{"compound": "gas-phase bond fission of RhH(CO)2 yielding Rh(CO)2 + H", "method": "B2GP-PLYP-D3(BJ)//ωB97X-D3(BJ)", "remark": "not checked against measurements", "bond dissociation energy at 0 K [eV]": 2.83}
{"compound": "gas-phase dissociation MoCl3(PMe3) → MoCl2(PMe3) + Cl", "method": "B2GP-PLYP-D3(BJ)//ωB97X-D3(BJ)", "remark": "not checked against measurements; a ground state's spin is unsure", "bond dissociation energy at 0 K [eV]": 3.68}
{"compound": "reaction As(OH)2(g) → As(OH)(g) + OH(g)", "method": "PBE0-D3(BJ)//ωB97X-D3(BJ)", "remark": "not checked against measurements", "bond dissociation energy at 0 K [eV]": 3.46}
{"compound": "gas-phase dissociation AlH3(NHMe2) → AlH3 + HNMe2", "method": "PBE0-D3(BJ)//ωB97X-D3(BJ)", "remark": "not checked against measurements", "bond dissociation energy at 0 K [eV]": 1.37}
{"compound": "gas-phase dissociation HfCl4(thf) → HfCl4 + THF", "system": "thf: tetrahydrofuran", "method": "PBE0-D3(BJ)//ωB97X-D3(BJ)", "remark": "not checked against measurements", "bond dissociation energy at 0 K [eV]": 0.90}
{"compound": "the gas-phase dissociation GeCl3(Me-amd) → GeCl3 + Me-amd", "system": "Me-amd: N,N'-dimethylacetamidinato", "method": "ωB97M-V//ωB97X-D3(BJ)", "remark": "not checked against measurements", "bond dissociation energy at 0 K [eV]": 3.30}
{"compound": "gas-phase homolysis Mo(C3H5) → Mo + C3H5• (allyl)", "method": "ωB97M-V//ωB97X-D3(BJ)", "remark": "not checked against measurements", "bond dissociation energy at 0 K [eV]": 1.77}
{"compound": "gas-phase diatomic CaCl dissociating to Ca + Cl", "method": "r2SCAN-D4//ωB97X-D3(BJ)", "remark": "not checked against measurements", "bond dissociation energy at 0 K [eV]": 4.58}
{"compound": "reaction Mo(CO)5(PF3)(g) → Mo(CO)4(PF3)(g) + CO(g)", "method": "B2GP-PLYP-D3(BJ)//ωB97X-D3(BJ)", "remark": "not checked against measurements", "bond dissociation energy at 0 K [eV]": 1.80}
{"compound": "gas-phase dissociation Te(OH)(OEt) → Te(OEt) + OH", "method": "PBE0-D3(BJ)//ωB97X-D3(BJ)", "remark": "not checked against measurements", "bond dissociation energy at 0 K [eV]": 2.77}
{"compound": "gas-phase bond fission of CHF2CF2CHF2 yielding CHF2CF2CHF + F", "system": "parent molecule: 1,1,2,2,3,3-hexafluoropropane", "method": "ωB97M-V//ωB97X-D3(BJ)", "remark": "not checked against measurements", "bond dissociation energy at 0 K [eV]": 5.01}
{"compound": "gas-phase diatomic TaO dissociating to Ta + O", "method": "PBE0-D3(BJ)//ωB97X-D3(BJ)", "remark": "not checked against measurements; includes a large, rough spin-orbit shift; an atom's spin-orbit lowering may be too small", "bond dissociation energy at 0 K [eV]": 7.76}
{"compound": "gas-phase bond fission of GeCl2(NH2) yielding GeCl(NH2) + Cl", "method": "CCSD(T)//ωB97X-D3(BJ)", "remark": "not checked against measurements", "bond dissociation energy at 0 K [eV]": 1.86}
{"compound": "the gas-phase dissociation MoClBr2 → MoBr2 + Cl", "method": "r2SCAN-D4//ωB97X-D3(BJ)", "remark": "not checked against measurements", "bond dissociation energy at 0 K [eV]": 4.02}
{"compound": "gas-phase bond fission of MoOCl3 yielding MoCl3 + O", "method": "r2SCAN-D4//ωB97X-D3(BJ)", "remark": "not checked against measurements", "bond dissociation energy at 0 K [eV]": 6.30}
{"compound": "the gas-phase dissociation Sc(vinyl)Cl2 → Sc(vinyl)Cl + Cl", "method": "r2SCAN-D4//ωB97X-D3(BJ)", "remark": "not checked against measurements", "bond dissociation energy at 0 K [eV]": 5.34}
{"compound": "reaction SnCl2(C2H4)(g) → SnCl2(g) + C2H4(g)", "method": "B2GP-PLYP-D3(BJ)//ωB97X-D3(BJ)", "remark": "not checked against measurements", "bond dissociation energy at 0 K [eV]": 0.37}
{"compound": "gas-phase bond fission of InBr2I yielding InBr2 + I", "method": "B2GP-PLYP-D3(BJ)//ωB97X-D3(BJ)", "remark": "not checked against measurements", "bond dissociation energy at 0 K [eV]": 2.60}
{"compound": "the gas-phase dissociation SiHEt → SiEt + H", "method": "PBE0-D3(BJ)//ωB97X-D3(BJ)", "remark": "not checked against measurements", "bond dissociation energy at 0 K [eV]": 3.09}
{"compound": "gas-phase bond fission of TaHCl4 yielding TaCl4 + H", "method": "PBE0-D3(BJ)//ωB97X-D3(BJ)", "remark": "not checked against measurements", "bond dissociation energy at 0 K [eV]": 2.39}
{"compound": "the gas-phase dissociation GeCl3(OSiH3) → GeCl2(OSiH3) + Cl", "method": "PBE0-D3(BJ)//ωB97X-D3(BJ)", "remark": "not checked against measurements", "bond dissociation energy at 0 K [eV]": 3.82}
{"compound": "the gas-phase dissociation Ga(C5Me5)Me → GaMe + C5Me5", "method": "PBE0-D3(BJ)//ωB97X-D3(BJ)", "remark": "not checked against measurements", "bond dissociation energy at 0 K [eV]": 1.10}
{"compound": "gas-phase bond fission of WI3 yielding WI2 + I", "method": "B2GP-PLYP-D3(BJ)//ωB97X-D3(BJ)", "remark": "not checked against measurements", "bond dissociation energy at 0 K [eV]": 3.30}
{"compound": "gas-phase dissociation RuCpMe(CO)2 → RuMe(CO)2 + Cp", "method": "B2GP-PLYP-D3(BJ)//ωB97X-D3(BJ)", "remark": "not checked against measurements", "bond dissociation energy at 0 K [eV]": 4.62}